{"formula": "GaN(0001) with a mixed 3:1 OH:H₂O termination, one group on every top Ga atom", "case": "reaction O-H* + MoO2Cl2 → O-MoOCl2(OH)*, at a gas pressure of 10 Pa, in a 1.05 nm² simulation cell", "xc": "transition-state theory on r2SCAN+rVV10", "remark": "this method missed its lab check on sticking probabilities; includes a rearrangement of the surface; other bonds change too; the polar slab has an unscreened field; the slab has a lower form; with estimated vibrations", "log10 of the pre-exponential factor for the reaction from the adsorbed state in s⁻¹ at 250 °C": 12.6, "base-10 logarithm of the unimolecular rate constant from the adsorbed state in s⁻¹ at 250 °C": 4.7}
{"formula": "amorphous HfO2 with 6.7 OH per nm²", "case": "reaction O-H* + Hf(NMe2)4 → O-Hf(NMe2)3* + HNMe2 (Hf(NMe2)4 = tetrakis(dimethylamido)hafnium) at a full inhibitor layer of (dimethylamino)dimethyl(3,3,3-trifluoropropyl)silane (bound by SiMe2(C2H4CF3)(NMe2) + H* → SiC5H10F3* + C2H7N; 1.7 per nm²), less one molecule per cell,, 1.19 nm² cell, gas at 10 Pa", "xc": "transition-state theory on r2SCAN+rVV10", "remark": "not checked against measurements; from a constrained structure, not a true saddle; one patch of a glass that a learned potential made; the true top may be higher; with estimated vibrations", "log10 of the pre-exponential factor for the reaction from the adsorbed state in s⁻¹ at 250 °C": 9.9, "base-10 logarithm of the unimolecular rate constant from the adsorbed state in s⁻¹ at 250 °C": 9.4, "log10 of the reactive sticking probability at 250 °C": -0.5}